{"formula": "CdCu2SiS2Te2", "sg": "C2", "case": "Bi on the Te site (Bi_Te), 1 in 8", "xc": "vdW-DF2", "remark": "doubtful: it includes the strain energy of another functional's geometry", "energy of substitution [eV]": 1.18}
{"formula": "CdS (cadmium sulphide)", "sg": "Cm", "case": "Se on the S site (Se_S) (site 4 of 6), 1 in 24", "xc": "DSH", "theoretical largest energy gap near the Fermi level [eV]": 2.587, "theoretical E_LUMO − E_HOMO [eV]": 2.587, "experiment": "undoped CdS (P63mc): band gap 2.42 eV (bulk)"}
{"formula": "Bi2SnCd", "sg": "I-42d", "case": "(110) slab, 9.5 Å film", "xc": "r2SCAN+SOC", "WF [eV]": 4.13}
{"formula": "Y4ZnGa3", "sg": "Imm2", "case": "(100) surface, 6.0 Å film", "xc": "DFT (PBEsol)", "surface energy per unit area [J m-2]": 1.31}
{"formula": "CdAg2SiSSe3", "sg": "Cm", "case": "(010) slab, 12.2 Å film", "xc": "DFT-LDA", "ionization potential (IP) [eV]": 5.73}
{"formula": "Ru2Al3", "sg": "I4/mmm", "case": "Ge substituting for Ru, 1 in 10", "xc": "r2SCAN meta-GGA", "DOS within ~0.4 eV of E_F [states/eV per atom]": 0.292}
{"formula": "Cu8AuNi2", "sg": "C2/m", "case": "(001) slab, 11.0 Å film", "xc": "r2SCAN meta-GGA", "DOS within ~0.2 eV of E_F [states/eV per atom]": 0.449}
{"formula": "ScRh2NiB", "sg": "P4/mmm", "case": "Mn substituting for Rh, 1 in 12", "xc": "HSE06 hybrid DFT", "DOS within ~0.4 eV of E_F [states/eV per atom]": 0.146, "spin polarization near the Fermi level [%]": -36.29, "cell spin magnetic moment [μB]": 2.289, "largest local magnetic moment (spin contribution) [μB]": 2.913}
{"formula": "PdIr2Zr", "sg": "P4/mmm", "case": "neutral Pd antisite on the Zr site (Pd_Zr), 32-atom cell, from the pure elements", "xc": "DFT (PBEsol)", "defect formation energy [eV]": 4.26}
{"formula": "CuAgHgSiS4", "sg": "I-4", "xc": "DFT (PBEsol)", "reciprocal of the direction-averaged inverse hole effective mass [m_e]": 0.293, "VRH shear modulus G [GPa]": 22.84, "Young's modulus E in the Hill approximation [GPa]": 62.31, "highest Γ-point phonon frequency of the simulation cell [1/cm]": 491.2, "Ag2HgSiS4–Cu2HgSiS4 mixing energy (I-42m endmembers as reference) [meV/atom]": 0.598, "ν_VRH": 0.364}
{"formula": "Rh8Cr", "sg": "I4/mmm", "xc": "r2SCAN+rVV10", "ΔH_f [eV/atom]": -0.04}
{"formula": "BiMgO3", "sg": "R3", "case": "Sc on the Mg site (Sc_Mg) (site 2 of 2), 1 in 8", "xc": "DFT-LDA", "remark": "doubtful: it includes the strain energy of another functional's geometry", "energy of substitution [eV]": -2.64}
{"formula": "pyrite-type tin dioxide", "case": "Si on the O site (Si_O), 3.12% Si", "xc": "HSE12s", "theoretical largest energy gap near the Fermi level [eV]": 1.877, "theoretical E_LUMO − E_HOMO [eV]": 1.147, "experiment": "undoped SnO2 (phase not stated): band gap 3.5 eV (before swift heavy ion irradiation)"}
{"formula": "Ta4Hf2C5", "sg": "C2/m", "case": "N on the C site (N_C) (next to 6 Hf), 1 in 15", "xc": "rev-vdW-DF2", "remark": "doubtful: it includes the strain energy of another functional's geometry", "energy of substitution [eV]": -1.96}
{"formula": "In2ZnGeN4", "sg": "I-42m", "case": "(100) slab, 7.1 Å film", "xc": "r2SCAN meta-GGA", "average distance from each atom to its closest neighbor [Å]": 1.927, "separation of the film's two opposite outermost atomic planes [Å]": 6.883, "shortest interatomic distance [Å]": 1.826}
{"formula": "NiSrGe3", "sg": "I4mm", "case": "Co on the Ni site (Co_Ni), 1 in 5", "xc": "r2SCAN-L", "remark": "doubtful: it includes the strain energy of another functional's geometry", "energy of substitution [eV]": 0.36}
{"formula": "Co4FeHf", "sg": "F-43m", "xc": "DFT (PBEsol)", "DOS within ~0.4 eV of E_F [states/eV per atom]": 1.218, "spin polarization near the Fermi level [%]": -60.51, "largest local magnetic moment (spin contribution) [μB]": 2.763}
{"formula": "ZrAgAl", "sg": "P-62m", "case": "(10-10) surface, 5.9 Å film", "xc": "HSE06 hybrid DFT", "theoretical band gap [eV]": 0.00}
{"formula": "Cu2HfS3", "sg": "P21/m", "case": "(100) surface, 18.1 Å film", "xc": "HSE12s+SOC", "E_vac − E_CBM [eV]": 4.11}
{"formula": "PdYCa2Sr", "sg": "P4/mmm", "case": "neutral Ca vacancy (V_Ca) (site 2 of 2), 30-atom cell", "xc": "WC", "DOS within ~0.4 eV of E_F [states/eV per atom]": 0.908}
{"formula": "UBaSi2O8", "sg": "Cmcm", "xc": "DFT (PBEsol)", "lattice parameter along the a axis [Å]": 5.657, "lattice parameter b [Å]": 16.45, "lattice parameter c [Å]": 7.660}
{"formula": "Zn8CuHf3", "sg": "Cm", "case": "neutral Zn vacancy (V_Zn) (site 1 of 4), 36-atom cell, from the pure elements", "xc": "BEEF-vdW", "remark": "doubtful: it includes the strain energy of another functional's geometry", "defect formation energy [eV]": 0.35}
{"formula": "Al3PAs2", "sg": "C2", "case": "(100) slab, 17.8 Å film", "xc": "r2SCAN meta-GGA", "theoretical band gap [eV]": 1.34}
{"formula": "CdMgSSe", "sg": "Pmn21", "case": "(100) slab, 10.4 Å film", "xc": "HSE06 hybrid DFT", "average distance from each atom to its closest neighbor [Å]": 2.475, "separation of the film's two opposite outermost atomic planes [Å]": 8.965, "shortest interatomic distance [Å]": 2.362}